C14 Laves phase Mg₂Cu₃Si (r²SCAN geometry) was studied in HSE06, where its a-axis ρ₀λ figure of merit in the constant-mean-free-path approximation equals 21.2 ×10⁻¹⁶ Ω m², its (ρ₀λ)_c, constant mean free path equals 9.49 ×10⁻¹⁶ Ω m² and its constant-mean-free-path ρλ (harmonic mean over the three principal axes) equals 15.0 ×10⁻¹⁶ Ω m².

Within LAK, ZrNi₂Si₂ [No. 139] (remark: not checked against measurements) is found to have an a-axis ρ₀λ figure of merit in the constant-mean-free-path approximation of 11.8 ×10⁻¹⁶ Ω m², a (ρ₀λ)_c, constant mean free path of 7.24 ×10⁻¹⁶ Ω m² and a (ρ₀λ)_avg, average over transport directions, constant mean free path of 9.76 ×10⁻¹⁶ Ω m².